DFT results

crystal & case & theory & remark & result \\
\hline
(101) face of α-cristobalite (SiO2) bearing 4.9 single silanols (≡Si–OH) per square nanometre & reaction O-SiH3* + iPrOH → O-SiH2(OiPr)* + H2 (co-reactant's ligand exchange; following O-H* + SiH3(NiPr2) → O-SiH3* + HNiPr2; the grafted Si is bonded to one O of the surface), 1.63 nm² supercell & r2SCAN+rVV10 & not checked against measurements & energy change on reactant adsorption (adsorbed minus separated) -0.92 eV; energy of the separated products relative to the separated reactants -1.46 eV; ΔE_rxn from separated reactants to products still adsorbed on the surface -1.52 eV; desorption energy E_des of the gaseous product 0.06 eV \\
Si(001)-(2×1)-H surface with SB steps (unrebonded) & reaction SnH4(g) + H* → SnH3* + H2(g) (exchange with a surface group; the molecule's Sn atom gives one of its own H atoms to the leaving group, and takes the surface's) at a surface Si atom at a step's edge, 4.73 nm² surface cell & rev-vdW-DF2//r2SCAN+rVV10 & not checked against measurements & energy of adsorption before reaction, with negative values for bound states -0.22 eV; overall reaction energy, from separated reactants to separated products -0.34 eV; reaction energy to the adsorbed product state, referenced to the separated reactants, before desorption -0.39 eV; E_des of the gaseous product 0.05 eV \\